Simulation summary

Task: estimate the r²SCAN ΔSCF on r²SCAN+rVV10 geometries result for a surface Ru atom (bonded to 9 Ru, and to N of the adsorbate; 1.1 Å below the adsorbate-free surface's top heavy atom) beside reacted SiH3(NEt2) (split into C4H11NSi (on O and Ru) and 2 × H (on Ru)) on Ru(0001) with a quarter monolayer of atomic oxygen adsorbed at hcp hollows in a (2×2) arrangement (coverage = 0.99/nm2) (remark: its lab check passed, but had no case like this; other products may be lower).
Answer: Ru 3d5/2 core-level binding energy relative to E_F (calibrated against one experimental peak) 279.95 eV, ruthenium 3d5/2 core-electron binding energy shift (ΔCEBE) from the same level in the substrate -0.05 eV, initial-state Ru 3d5/2 chemical shift referenced to the substrate signal -0.05 eV and final-state contribution to the Ru 3d5/2 core-level shift relative to the substrate peak 0.00 eV